DFT results

[isotropic Eliashberg theory in r²SCAN] Tc2PaY2 in C2/c: Tc (iso. Eliashberg, r2SCAN) = 0.9 K
[HSE06+D3] Na4SrBi2 in R-3m: calculated band gap = 0.62 eV